At the r2SCAN level, HfMn3Co3Ni [R-3m] shows a ρ of 9.31 g/cc, an E_hull (compound itself excluded from the hull) of 26 meV/atom, an E_coh of 4.64 eV/atom and a density of states at the Fermi level of 0.23 per eV per atom. According to r2SCAN, CoVWN4 [Ima2] has a ρ of 7.78 g/cc, an E_hull (compound itself excluded from the hull) of 211 meV/atom, an E_coh of 5.60 eV/atom and a density of states at the Fermi level of 0.29 per eV per atom. At the r2SCAN level, Sc5MgSi [C2/m] shows a ρ of 2.91 g/cc, an E_hull (compound itself excluded from the hull) of 53 meV/atom, an E_coh of 4.06 eV/atom and a density of states at the Fermi level of 0.69 per eV per atom. According to r²SCAN+rVV10, VCr2CoAs3 [P-3m1] has a ρ of 6.90 g/cc, an E_hull (compound itself excluded from the hull) of 150 meV/atom, an E_coh of 4.08 eV/atom and a density of states at the Fermi level of 0.43 per eV per atom.